DFT results

## K₂CdO₂ in Pbcn, (021)-oriented surface
DFT-r2SCAN results
surface energy: 0.51 J/m²

## Ti₅Al₂C₃ in R-3m, F at an interstitial site
DFT-r2SCAN results
binding energy of one added F atom: 3.04 eV
volume that one added F atom takes up: 4.1 Å³
change of the cell's net moment with one F atom added: 0.00 μB

## ScSbS₃ in R3m
DFT-HSE06 results
calculated least direct gap: 1.70 eV

## potassium stannate in Pnma
DFT-HSE06 results
formation energy: -1.61 eV per atom

## ZrNiGe in Pnma, (101)-oriented surface
RPBE results
adsorption energy of H by RPBE: -0.84 eV

## zinc blende beryllium polonide in F-43m
DFT-HSE06 results
calculated least direct gap: 2.53 eV
calculated band gap with spin-orbit coupling: 1.37 eV
density: 7.25 g/cm³
energy above competing phases: -152 meV/atom
experimental value: density = 7.3 g/cm³ (sphalerite)

## Cs2SeS in P31m
DFT-r2SCAN results
volume: 42.6 Å³ per atom

## MnPd₅Si in P4/mmm
r2SCAN+rVV10 results
remark: the magnetic order is undecided
largest atomic moment: 4.17 μB
magnetisation: 0.00 T
size of the spin polarisation at Fermi level: 0.00 %
lead of parallel spins over the best other order: 0.0 meV per magnetic atom

## YPd in Cmcm
r2SCAN+rVV10 results
magnetic moment: 0.00 μB per atom

## Sc₃GaO₆ in R-3
HSE06 (on a learned potential's structures, which DFT didn't relax again where its forces were small, with any size correction from that potential's own relaxations, and in HSE06's lattice) results
migration barrier for interstitial H in all three directions, by HSE06: 0.873 eV

## yttrium platinum antimonide in F-43m
the study of doping limits (r2SCAN+rVV10, against HSE06's band edges) results
n-type doping limit below the conduction-band bottom: -0.50 eV
p-type doping limit above the valence-band top: -1.51 eV

## Mn₅O₈ in C2/m
r2SCAN+U results
free energy of adsorbed OH: 1.25 eV
overpotential of oxygen evolution: 0.93 V
free energy of the step from OH to O: 2.16 eV
distance from 1.6 eV of the free energy of the step from OH to O: 0.56 eV

## tetradymite-type Sb₂Te₂Se in R-3m, (11-20)-oriented surface, slab: large
the study of adsorption in HSE06 (starting from r2SCAN+rVV10's structures) results
adsorption energy of CO by HSE06: -0.02 eV

## CuHg2AlTe4 in I-4, temperature: 300, doping: 20
r2SCAN with spin-orbit coupling results
peak power factor with electrons at 300 K for 10 fs: 0.8 μW/(cm K²)
peak power factor with electrons at 300 K for 10 fs along the best axis: 0.8 μW/(cm K²)
conductivity mass with 10²⁰ holes per cm³ at 300 K: 0.55 mₑ
peak power factor with holes at 300 K for 10 fs: 5.2 μW/(cm K²)
peak power factor with holes at 300 K for 10 fs along the best axis: 5.2 μW/(cm K²)

## ErRh₆Ge₄ in P-6m2, elements: metals
DFT-r2SCAN results
energy of the cheapest swap of two unlike atoms: 3.21 eV

## Nd4SmN4 in C2/m, (001) surface
DFT-r2SCAN results
surface energy: 0.88 J/m²